Compound, System, Method, Remark, "O 1s binding energy (referenced to the vacuum level of the adsorbate-free surface, calibrated to one measured line) [eV]", ΔE_B(O 1s) relative to the substrate line [eV], Initial-state O 1s chemical shift referenced to the substrate signal [eV], Final-state contribution to the O 1s core-level shift relative to the substrate peak [eV]
amorphous SiO2 with 4.1 OH per nm², "surface O atom (bonded to H and Si, and to Hf of the adsorbate; 0.6 Å below the adsorbate-free surface's top heavy atom) beside the adsorbed product of the step O-H* + (O)2Hf(NEtMe)2* → (O)3Hf(NEtMe)* + HNEtMe (earlier: Hf(NEtMe)4 binds at O-H and loses NEtMe as HNEtMe, then the grafted group loses NEtMe as HNEtMe to another O-H), coverage 0.69 per nm²", r²SCAN ΔSCF on r²SCAN+rVV10 geometries, "its lab check passed, but had no case like this; one small patch, and a learned potential made the glass; the surface is metastable, as it has a lower form; the product may have lower forms", 539.30, 1.10, 0.87, 0.23